{"formula": "KY2FeO6", "sg": "R-3", "xc": "r2SCAN", "net spin moment [μB/atom]": 0.30}
{"formula": "HfS₂", "sg": "R3̄m", "case": "external pressure of 0.5 GPa", "xc": "r2SCAN+D3(BJ)", "volume per atom [Å³/atom]": 22.3}
{"formula": "ScIn2Al", "sg": "I-4m2", "xc": "LDA", "volume per atom [Å³/atom]": 20.1}
{"formula": "GaTi₂N", "sg": "R3m", "xc": "LAK", "DOS within ~0.2 eV of EF [states/eV per atom]": 0.428, "average Fermi velocity [10⁵ m/s]": 3.844}
{"formula": "HgNa₂Br₃Cl", "sg": "Amm2", "xc": "PBEsol", "B0 [GPa]": 15}
{"formula": "ScYCO", "sg": "P6₃mc", "xc": "MACE-MPA-0+D3(BJ) (machine-learned potential)", "lowest optical phonon frequency at Γ (imaginary shown as negative) [1/cm]": 61.38}
{"formula": "BaSr3H4N4", "sg": "Imm2", "xc": "rev-vdW-DF2", "volume per atom [Å³/atom]": 16.1}
{"formula": "NH₄At", "sg": "Imm2", "case": "ε_biax = -1% in the (001) plane", "xc": "PBEsol", "strain energy Es [meV/atom]": 0.226, "average in-plane stress (tensile positive) [GPa]": -0.221}
{"formula": "ordered Sr₀.₂₅Ca₀.₇₅S", "sg": "P4/mmm", "xc": "PBEsol", "remark": "without LO-TO splitting", "highest Γ-point phonon frequency [1/cm]": 285}
{"formula": "Ga2Se5", "sg": "I4/m", "xc": "PET-MAD-S 1.6+D3(BJ) (machine-learned potential)", "C44 [GPa]": 20.73, "Poisson's ratio from the Hill-averaged bulk and shear moduli": 0.175, "speed of sound (longitudinal, polycrystalline) [km/s]": 3.438, "isotropic aggregate VS [km/s]": 2.158, "θD^el [K]": 244.3}
{"formula": "VAl₃O₄Cl₄", "sg": "Fmm2", "case": "cell parameters taken from Sc₃VO₄Cl₄", "xc": "r2SCAN+D3(BJ)-ATM", "largest on-site spin moment [μB]": 1.683}
{"formula": "Mg3ZnO4", "sg": "Pmmm", "case": "at 8 GPa", "xc": "PBEsol", "volume per atom [Å³/atom]": 9.0}